Calculated properties

Neutral antisite Bi on the Te sublattice in Bi2La3Te [No. 164] (relative to the pure elements, supercell of 24 atoms) was studied in PBEsol, where its formation energy equals 1.04 eV.
Within BEEF-vdW, a neutral Nb-on-Pd antisite in NbFe2Pd [P4/mmm] (32-atom cell, from the pure elements) (remark: doubtful: it includes the strain energy of another functional's geometry) is found to have a formation energy of 1.59 eV.
Within TPSS, a neutral interstitial O atom in Hf4SeS [No. 187] (relative to the pure elements, supercell of 24 atoms) (remark: doubtful: it includes the strain energy of another functional's geometry) is found to have a formation energy of -5.03 eV.
Within PBEsol, the neutral Nb vacancy (next to 4 C and 2 N) in Nb2Ti3CN4 [No. 107] (relative to the pure elements, supercell of 50 atoms) is found to have a formation energy of 3.57 eV.
Within HSE06, the neutral Cd vacancy in Cd2Mg2CsAs3 [No. 99] (relative to the pure elements, supercell of 32 atoms) (remark: doubtful: it includes the strain energy of another functional's geometry) is found to have a formation energy of 2.23 eV.
Within HSE06, a neutral interstitial H atom in Lu2Te3 [No. 70] (supercell of 40 atoms, under tellurium-rich conditions) (remark: doubtful: it includes the strain energy of another functional's geometry) is found to have a formation energy of 1.98 eV.
Within rVV10, the neutral Pt vacancy (site 2 of 3) in Pt3HfS3Se5 [No. 8] (relative to the pure elements, supercell of 24 atoms) (remark: doubtful: it relaxed to a cell whose proportions differ from the given one's by over 8%) is found to have a formation energy of 3.14 eV.
A neutral interstitial O atom in Rh7Ru [No. 225] (supercell of 32 atoms, under rhodium-rich conditions) was studied in MACE-MPA-0 (machine-learned potential), where its formation energy equals 1.35 eV.
A neutral Mo-on-Sc antisite in Sc2MoAl3 [R-3m] (24-atom cell, from the pure elements) was studied in r2SCAN, where its formation energy equals 1.68 eV.
Within HSE06, the neutral Bi vacancy (next to 3 Au and 3 Cu) in Bi2Sn2Cu3Au [No. 156] (relative to the pure elements, supercell of 32 atoms) (remark: doubtful: it includes the strain energy of another functional's geometry) is found to have a formation energy of 0.85 eV.
A neutral B interstitial in Y8GaSb3Te4 [R-3m] (32-atom cell, from the pure elements) was studied in PBEsol, where its formation energy equals 1.89 eV.
Within r2SCAN, neutral antisite Mo on the vanadium sublattice in MoVNb2 [No. 225] (relative to the pure elements, supercell of 32 atoms) is found to have a formation energy of -0.43 eV.
Within MACE-MPA-0 (machine-learned potential), the neutral Ti vacancy (site 1 of 3) in Ti2SrO5 [No. 5] (relative to the pure elements, supercell of 48 atoms) is found to have a formation energy of 11.15 eV.
Within HSE06, a neutral interstitial N atom in AuRh2Mg8 [No. 2] (relative to the pure elements, supercell of 33 atoms) (remark: doubtful: it includes the strain energy of another functional's geometry) is found to have a formation energy of -0.05 eV.
Neutral antisite S on the Se sublattice in Li2K2SSe [No. 99] (relative to the pure elements, supercell of 24 atoms) was studied in PET-OMat-S+D3(BJ) (machine-learned potential), where its formation energy equals -0.30 eV.
Neutral antisite Zn on the La sublattice in Zn3La2Ba [No. 123] (relative to the pure elements, supercell of 24 atoms) was studied in r²SCAN+SOC (remark: doubtful: it includes the strain energy of another functional's geometry), where its formation energy equals 0.97 eV.